Computed values

Within rev-vdW-DF2, Ru(acac)3(ads) on Ru(10-15) at a precoverage of 10.6 B nm⁻² (1.69 nm² cell, acac: acetylacetonate) (remark: this method missed its lab check on clean surfaces; the surface itself rearranges; the program warned about an electronic state; the search may have missed a lower arrangement of the layer; the clean surface was searched harder than the layer; it binds differently on the clean surface) is found to have a ΔE_ads relative to the clean surface (positive = weaker adsorption) of 2.42 eV.
Within RPBE//rev-vdW-DF2, CH3OH adsorbed on Mo(110) precovered with 1.1 PhMe per nm² (supercell area of 1.75 nm²) (remark: the same calculation in rev-vdW-DF2 missed its lab check on clean surfaces; the clean surface's cell may differ in width) is found to have a ΔE_ads relative to the clean surface (positive = weaker adsorption) of 0.12 eV.
Within rev-vdW-DF2, NH3 adsorbed on Ir(211) precovered with 1.6 (EtCp) per nm² (1.82 nm² cell) (remark: this method missed its lab check on clean surfaces; the clean surface's cell may differ in width) is found to have a ΔE_ads relative to the clean surface (positive = weaker adsorption) of 0.33 eV.
OH* on Rh(111) bearing 2.5 pre-adsorbed N,N′-dimethylacetamidinate (Me-amd) ligands per nm² (1.57 nm² cell, Me-amd: N,N'-dimethylacetamidinate) was studied in RPBE//rev-vdW-DF2 (remark: the same calculation in rev-vdW-DF2 missed its lab check on clean surfaces; the clean surface's cell may differ in width), where its ΔE_ads relative to the clean surface (positive = weaker adsorption) equals -0.02 eV.
Within optB88-vdW//rev-vdW-DF2, AlCl3 adsorbate on RuAl(100) (Al termination) precovered with acetylacetonate at 2.5 nm⁻² (1.61 nm² cell, acac: acetylacetonate) (remark: the same calculation in rev-vdW-DF2 missed its lab check on clean surfaces; the clean surface's cell may differ in width; it binds differently on the clean surface) is found to have a ΔE_ads relative to the clean surface (positive = weaker adsorption) of -0.33 eV.
Within r²SCAN+rVV10//rev-vdW-DF2, TiI4 adsorbed on Si-terminated C54-TiSi2(111) precovered with 17.6 H per nm² (1.36 nm² cell) (remark: the same calculation in rev-vdW-DF2 missed its lab check on clean surfaces; the surface itself rearranges; it may split as it lands; an adsorbed state may be short-lived; the layer has a lower arrangement that the search missed; the search may have missed a lower arrangement of the layer; may include a further rebuilding of the surface; it binds differently on the clean surface) is found to have a ΔE_ads relative to the clean surface (positive = weaker adsorption) of 0.80 eV.
AlH(CH3)2 adsorbed on Al/Ni-terminated NiAl(110) precovered with 2.4 acac per nm² (1.64 nm² cell, acac: acetylacetonate) was studied in RPBE//rev-vdW-DF2 (remark: the same calculation in rev-vdW-DF2 missed its lab check on clean surfaces; an adsorbed state may be short-lived; the clean surface's cell may differ in width), where its ΔE_ads relative to the clean surface (positive = weaker adsorption) equals 0.72 eV.